DFT results

Within rSCAN, AuAg3In4 [P3m1] is found to have an average DOS within approximately ±0.2 eV of the Fermi level of 0.295 states/eV per atom.